rev-vdW-DF2 predicts that the elementary step CH2CHCCH* + * → CH2CHCC* + H* on Cu(111) (remark: not checked against measurements) has a surface reaction energy ΔE, each adsorbate in its own cell of 0.41 eV.
optB88-vdW//r2SCAN+rVV10 gives the reaction N-H* + HfCl4 → N-HfCl3* + HCl at a full inhibitor layer of benzotriazole (bound by benzotriazole + NH2* → C6H4N3* + NH3; 3.4 per nm²), less one molecule per cell, on amorphous Si3N4 with 4.3 NH2 and 4.3 NH per nm² (1.16 nm² cell) (remark: not checked against measurements; from a constrained structure, not a true saddle; its edge-sharing tetrahedra may be unusually reactive; one patch of a glass that a learned potential made; the slab has a lower form) a ΔETS (vs. separated reactants) of -0.19 eV, an activation barrier from the adsorbed state of 1.21 eV and an inhibitor-induced shift in transition-state energy (inhibited minus uninhibited surface, each at its best site) of 1.04 eV.
r2SCAN+rVV10 gives Sc-substituted wurtzite GaN (8.33% cation-site substitution) (ε = 0% (biaxial), (0001) film, Ga44Sc4N48 SQS supercell, collective wurtzite-to-wurtzite inversion via the layered-hexagonal geometry) a half the switched polarization along c of 130.4 μC cm⁻², a mean distance moved by the anions relative to the cations of 1.262 Å and a path-averaged dynamical charge of the anion of -2.98 e.
transition-state theory on PBEsol with r2SCAN+rVV10's prefactor gives an adsorbed W monomer on Ru(0001) stretched biaxially by 1.5% (remark: not checked against measurements) a per-path rate constant for hopping in the lowest-barrier direction at 25 °C of 75 s⁻¹, a per-path rate constant for hopping in the lowest-barrier direction at 100 °C of 9600 s⁻¹, a per-path rate constant for hopping in the lowest-barrier direction at 250 °C of 2.4e+06 s⁻¹ and a per-path rate constant for hopping in the lowest-barrier direction at 400 °C of 5.3e+07 s⁻¹.
HSE06//r2SCAN+rVV10 gives the initially bare bixbyite In2O3(111) surface after replacement of 1.7 O/nm² with Cl (2 Cl per O replaced) (surface area of 1.78 nm² per cell) a highest occupied state of the slab relative to the vacuum level of -7.86 eV and a LUMO energy of the slab with respect to the vacuum level of -5.38 eV.
ωB97M-V//ωB97X-D3(BJ) gives gaseous In(SH)2 (name: bis(sulfanyl)indium) an In 5s character of the excess-electron orbital in the relaxed anion of 39 %, a S 3p character of the excess-electron orbital in the relaxed anion of 35 %, an In 5p character of the excess-electron orbital in the relaxed anion of 21 %, a fraction of the relaxed anion's excess-electron orbital outside the occupied free-atom shells of 5 % and a root-mean-square radius of the excess electron's orbital at the optimized anion geometry of 2.3 Å.
ωB97M-V//ωB97X-D3(BJ) predicts that the gas-phase dissociative electron attachment e⁻ + ZnH(SiMe3) → Zn(SiMe3) + H⁻ (remark: not checked against measurements) has a thermochemical threshold Eth(0 K) of 2.47 eV.
transition-state theory on HSE06-D3(BJ)//r2SCAN+rVV10 predicts that the etch step NF3(g) → F (on 1 Ti) + F (on 2 Ti) + NF (on 1 O), which frees NOF (NF3 breaking its N-F bond) on bare anatase TiO2 (101) slab (surface area of 1.16 nm² per cell) (remark: not checked against measurements) has a log10 of the reaction rate per free site (s⁻¹) from the gas at 1 Torr and 25 °C of -11.4, a log10 of the reaction rate per free site (s⁻¹) from the gas at 1 Torr and 250 °C of -5.8, a log10 of the reaction rate per free site (s⁻¹) from the gas at 1 Torr and 600 °C of -2.6, a log10 of the rate coefficient in s⁻¹ for crossing the activation barrier from the adsorbed state, 25 °C of -5.4, a log10 of the rate coefficient in s⁻¹ for crossing the activation barrier from the adsorbed state, 250 °C of 2.2 and a log10 of the rate coefficient in s⁻¹ for crossing the activation barrier from the adsorbed state, 600 °C of 6.3.
LAK on r2SCAN geometries predicts that an In atom (bonded to 5 O and 1 H; to 5 O without the defect; 2.13 Å from the defect) at interstitial H (charge -1; as H on metal; nearest metals In at 1.8 Å, In at 2.1 Å, Ga at 2.9 Å, In at 3.6 Å and In at 3.7 Å) in amorphous In-Ga-Zn oxide (In:Ga:Zn = 10:1:1) (remark: such values missed their lab check, which had only other elements; a learned potential made the glass; usually not the lowest form at this charge) has a C_Q(¹¹⁵In) of -220 MHz.
r2SCAN+rVV10 gives HexSH adsorbed on amorphous SiO2 with 4.1 F per nm² (coverage 0.69 per nm², intact) (remark: one small patch, and a learned potential made the glass; the surface is metastable, as it has a lower form) a net Bader charge of the adsorbate of 0.04 e and a vacuum level shift upon adsorption of -0.23 eV.
DFT-LDA predicts that wurtzite Al0.67Sc0.33N with Ga on 8.33% of the cation sites ((0001) film at +3% biaxial strain, one quasi-random Al28Sc16Ga4N48 cell) (remark: the same calculation in r2SCAN+rVV10 missed its lab check) has an electromechanical coupling coefficient k_t² of 46.6 %.
rev-vdW-DF2 on r2SCAN+rVV10 geometries predicts that the reaction Al-O + H2O → Al-OH + H-O of one molecule with one Al-O bond in Al3O3N in non-crystalline form (single site selected for low ETS, d(Al–O) = 1.85 Å, attacked Al bonded to 4 O + 1 N, leaving O to 3 Al, ∠Al–O–Al = 132° and 139° from this bond) (remark: not checked against measurements; a learned potential made the glass; other bonds change too; the search is unsure in glasses with a metal) has a ΔE(free molecule + empty glass → pre-reaction complex) of 0.09 eV.
PW6B95-D3(BJ)//ωB97X-D3(BJ) gives the gas-phase reaction CH3CH2OH + SiH(OSiH3)3 → H2 + Si(OSiH3)3(OCH2CH3) (second reactant: a molecular model of a hydride; surface modeled: silica) (remark: not checked against measurements) a singlet TS enthalpy relative to isolated reactants (T = 298 K) of 106.7 kJ/mol.
HSE06 on r2SCAN geometries predicts that an O atom (bonded to 2 Ga and 1 Zn at 1.84 to 1.95 Å) in am-InGaZnO4 (defect-free, melt-quenched sample 6) (remark: such values missed their lab check; a learned potential made the glass) has an electric quadrupole coupling constant C_Q of the O-17 nucleus of 3.90 MHz.
r2SCAN+rVV10//rev-vdW-DF2 gives SiBr2N(CH3)2 on Si-terminated h-MoSi2(10-11) (remark: the same calculation in rev-vdW-DF2 missed its lab check) a ΔEf (references: CH4(g), NH3(g), SiH4(g), HBr(g), H2(g)) of -1.51 eV.
PBE0-D3(BJ) predicts that the gas-phase reaction MoF(OH)4 → Mo(OH)4 + F has a ΔH_diss(298 K) of the bond of 440.9 kJ/mol and an entropy of reaction, ΔS_rxn (T = 298 K, P = 1 bar) of 156 J/(mol K).